Task: estimate the r²SCAN result for MoW4C5 [Cm] (-2% uniaxial strain along [010]).
Answer: density of states within about 0.2 eV of the Fermi energy 0.145 states/eV per atom, total energy per atom referenced to zero strain 8.799 meV/atom and axial stress under uniaxial loading (tensile positive) -13.47 GPa

Q: What does rev-vdW-DF2 give for ZnSnSSe [P-6m2] (at 1 GPa)?
A: The cell parameter a is 3.856 angstrom, the unit-cell parameter c is 17.16 angstrom, the density is 4.437 g/cm3, the mean NN distance is 2.482 angstrom, the minimum first-shell coordination distance d_min of S is 2.232 angstrom and the largest S–ligand distance in the first coordination shell is 2.232 angstrom.

Q: What does PBE+D3(BJ) give for SbInSe2Te [R3m]?
A: The density is 6.304 g/cm3, the mean NN distance is 2.853 angstrom, the cell parameter a is 4.121 angstrom, the unit-cell parameter c is 28.05 angstrom and the mean distance d_avg of the 6 nearest atoms from the In site is 2.897 angstrom.

Q: What does GGA-PBE give for SnGe3 [P6_3mc]?
A: The lowest optical-branch frequency at the BZ center (negative for an imaginary mode) is 37.58 cm-1.